Computed values

According to r2SCAN, O substituting for B in YbB2 (space group P6/mmm) (1 in 36) has an a of 3.243 Å, a unit-cell edge length c of 3.821 Å and a per-atom volume change ΔV/V0 of 0.577 %. At the PBEsol level, MnGaAl (space group Amm2, orthorhombic) shows an a of 4.206 Å, a cell length b of 5.225 Å and a unit-cell edge length c of 8.405 Å. According to r2SCAN, iridium incorporated on the zinc sublattice in ZnGeO3 ilmenite (substitution level 1/8) has an a of 4.996 Å, a unit-cell edge length c of 13.94 Å, an average distance from the impurity site to the 3 nearest atoms of 2.098 Å and a per-atom volume change ΔV/V0 of 1.861 %. At the r2SCAN level, Ga substituting for Si in Mg2SiO4 (space group Fddd) (1 in 4) shows an a of 5.859 Å, a cell length b of 9.444 Å, a unit-cell edge length c of 10.78 Å, an average distance from the impurity site to the 4 nearest atoms of 1.824 Å and a per-atom volume change ΔV/V0 of 2.315 %. At the r2SCAN level, CsFeMo2O8 (space group P-3) (remark: not the ground state) shows an a of 5.563 Å and a unit-cell edge length c of 8.205 Å. According to r2SCAN, Cl substituting for Te (site 3 of 3) in Ag2AlTe3 (space group Cc) (1 in 18) has an a of 7.729 Å, a cell length b of 13.49 Å, a unit-cell edge length c of 7.541 Å, an average distance from the impurity site to the 4 nearest atoms of 2.960 Å and a per-atom volume change ΔV/V0 of 0.370 %. At the r2SCAN level, Cu2ZnSiS2Te2 (space group C2) shows an a of 12.40 Å, a cell length b of 5.604 Å and a unit-cell edge length c of 5.578 Å. At the HSE06 level, NaAlSe2 (space group I-42d, tetragonal) shows an a of 6.574 Å and a unit-cell edge length c of 9.792 Å. At the r2SCAN level, copper incorporated on the nickel sublattice in eta-carbide-type Ti4Ni2O (substitution level 1/8) shows an a of 11.30 Å, an average distance from the impurity site to the 12 nearest atoms of 2.693 Å and a per-atom volume change ΔV/V0 of 0.415 %. According to r2SCAN, sodium incorporated on the zirconium sublattice in Zr3O (space group R-3c, rhombohedral) (substitution level 1/24) has an a of 5.659 Å, a unit-cell edge length c of 15.60 Å, an average distance from the impurity site to the 2 nearest atoms of 2.360 Å and a per-atom volume change ΔV/V0 of 0.148 %. According to r2SCAN, L21 MgNi2Sb has an a of 6.112 Å. As measured, it has a = 6.05 Å (L2_1). At the r2SCAN level, nickel incorporated on the copper sublattice (site 3 of 3) in Cu5Si2S7 (space group P1, triclinic) (substitution level 1/10) shows an a of 5.255 Å, a cell length b of 6.326 Å, a unit-cell edge length c of 8.160 Å, an average distance from the impurity site to the 4 nearest atoms of 2.265 Å and a per-atom volume change ΔV/V0 of -0.108 %. According to r2SCAN, Sc2Fe3Ir (space group P63/mmc, hexagonal) (remark: doubtful) has an a of 4.963 Å and a unit-cell edge length c of 8.410 Å. According to PBEsol, Ni substituting for Fe in L12 Fe3Pt (space group Pm-3m) (1 in 24) has an a of 3.671 Å, an average distance from the impurity site to the 12 nearest atoms of 2.566 Å and a per-atom volume change ΔV/V0 of -0.160 %. According to HSE06, indium incorporated on the aluminum sublattice (site 2 of 4) in kyanite (Al2SiO5) (space group P-1, triclinic) (substitution level 1/8) has an a of 5.660 Å, a cell length b of 7.210 Å, a unit-cell edge length c of 7.946 Å, an average distance from the impurity site to the 6 nearest atoms of 2.107 Å and a per-atom volume change ΔV/V0 of 4.044 %. At the r2SCAN level, ScBiO4 (space group Cmmm, orthorhombic) shows an a of 6.735 Å, a cell length b of 6.992 Å and a unit-cell edge length c of 3.282 Å. According to HSE06, Ag2SnTiS4 (space group Pmn21, orthorhombic) has an a of 9.033 Å, a cell length b of 6.726 Å, a unit-cell edge length c of 6.431 Å, a calculated density of 4.340 g cm⁻³, a ⟨dNN⟩ of 2.385 Å and a minimum interatomic distance of 2.235 Å. According to r2SCAN, germanium incorporated on the bismuth sublattice in ZnBi2O4 (space group C2/m, monoclinic) (substitution level 1/8) has an a of 10.30 Å, a cell length b of 3.384 Å, a unit-cell edge length c of 6.649 Å, an average distance from the impurity site to the 3 nearest atoms of 1.823 Å and a per-atom volume change ΔV/V0 of -0.752 %. According to r2SCAN, silver incorporated on the palladium sublattice (site 1 of 3) in ordered LaPd2As1.5P0.5 (space group P-4m2, tetragonal) (substitution level 1/16) has an a of 4.452 Å, a unit-cell edge length c of 9.797 Å, an average distance from the impurity site to the 4 nearest atoms of 2.651 Å and a per-atom volume change ΔV/V0 of 0.565 %. According to HSE06, tellurium incorporated on the tin sublattice in ilmenite ZnSnO3 (substitution level 1/8) has an a of 5.334 Å, a unit-cell edge length c of 14.09 Å, an average distance from the impurity site to the 6 nearest atoms of 2.154 Å and a per-atom volume change ΔV/V0 of 1.363 %. According to r2SCAN, tin incorporated on the aluminum sublattice (6-fold site) in La3NiAl5 (space group P-62m, hexagonal) (6.67% Sn doping) has an a of 7.269 Å, a unit-cell edge length c of 4.536 Å, an average distance from the impurity site to the 6 nearest atoms of 2.951 Å and a per-atom volume change ΔV/V0 of 1.087 %. At the PBEsol level, HfSnO4 (space group Pmmm, orthorhombic) shows an a of 3.204 Å, a cell length b of 6.796 Å and a unit-cell edge length c of 6.806 Å. At the HSE06 level, potassium incorporated on the barium sublattice in Ba2In2O5 (space group C2/m, monoclinic) (25% K doping) shows an a of 11.79 Å, a cell length b of 4.306 Å, a unit-cell edge length c of 6.375 Å, an average distance from the impurity site to the 7 nearest atoms of 2.897 Å and a per-atom volume change ΔV/V0 of -1.392 %. At the r2SCAN level, Hf3PdCoCuAl3 (space group P-6, hexagonal) shows an a of 7.044 Å, a unit-cell edge length c of 3.373 Å, a calculated density of 9.684 g cm⁻³, a ⟨dNN⟩ of 2.556 Å and a mean bond length at the Pd site for 9-fold coordination of 2.770 Å. At the r2SCAN level, LaIr4B4 (space group P42/n, tetragonal) shows an a of 7.718 Å and a unit-cell edge length c of 3.959 Å. Measurements on it find a = 7.672, c = 3.974 Å (NdCo4B4 type, X-ray diffraction). At the r2SCAN level, germanium incorporated on the arsenic sublattice (site 4 of 7) in In6GaAs7 (space group R3m, rhombohedral) (4.76% Ge doping) shows an a of 4.276 Å, a unit-cell edge length c of 73.36 Å, an average distance from the impurity site to the 4 nearest atoms of 2.549 Å and a per-atom volume change ΔV/V0 of -0.128 %. At the r2SCAN level, Cr substituting for Mg in NiAs-type MgTe (space group P63/mmc) (1 in 24) shows an a of 4.203 Å, a unit-cell edge length c of 6.852 Å, an average distance from the impurity site to the 6 nearest atoms of 2.932 Å and a per-atom volume change ΔV/V0 of -0.407 %. According to r2SCAN, La2ScTe2S2 (space group I4/mmm) has an a of 4.838 Å and a unit-cell edge length c of 16.47 Å. At the HSE06 level, Ga2AlSb3 (space group P63mc, hexagonal) shows an a of 4.335 Å, a unit-cell edge length c of 21.43 Å, a calculated density of 5.063 g cm⁻³, a ⟨dNN⟩ of 2.660 Å and a minimum interatomic distance of 2.658 Å. At the r2SCAN level, Hg2Zn4S3Se3 (space group P3m1, trigonal) shows an a of 4.024 Å and a unit-cell edge length c of 19.86 Å. At the r2SCAN level, InGa5AsSb5 (space group P2, monoclinic) shows an a of 6.129 Å, a cell length b of 6.130 Å and a unit-cell edge length c of 9.674 Å. At the r2SCAN level, In5AlN3As3 (space group Cm) shows an a of 14.57 Å, a cell length b of 3.881 Å and a unit-cell edge length c of 8.784 Å.